DFT results

Formula & Functional & Remark & N_i migration barrier, [1$\bar{2}$10] direction [eV] & N_i migration barrier, [10$\bar{1}$$\bar{4}$] direction [eV] \\
\hline
diffusion of N along the (20$\bar{2}$1)[1$\bar{2}$10] symmetric tilt GB in hcp Ru & RPBE & the same calculation in r2SCAN missed its lab check & 0.84 & 2.01 \\